HgI2, free-standing 2D crystal
functional: r2SCAN
ionization potential (IP): 6.47 eV

SnGeSe2, free-standing 2D crystal
functional: LDA
remark: doubtful: the k-points may have missed a band edge, or a crossing of bands
ionization potential (IP): 4.70 eV

GaS, sheet
functional: LDA
ionization potential (IP): 6.31 eV

MoWS4, free-standing 2D crystal, uniaxial Δa/a_0 = +3.2% at fixed transverse dimensions, with a the shortest lattice vector
functional: revPBE
ionization potential (IP): 5.64 eV

Pt3SeS5, free-standing 2D crystal, biaxial strain ε_∥ = +0.75%
functional: PBEsol
remark: doubtful
ionization potential (IP): 6.33 eV

Zr2S3Se, free-standing 2D crystal
functional: PBE+SOC
ionization potential (IP): 5.96 eV

PbSn3O4, free-standing 2D crystal, in-plane uniaxial ε = -1.6%, ⊥ shortest lattice translation
functional: PBE
remark: doubtful
ionization potential (IP): 5.42 eV

GeSe, free-standing 2D crystal
functional: PBE
ionization potential (IP): 4.21 eV